Formula  Symmetry  Case  Theory  Density of states within about 0.4 eV of the Fermi level [states/eV per atom]
ZrSc6S8  Fm-3m  neutral nitrogen interstitial, cell size N_atoms = 30  PBEsol  0.415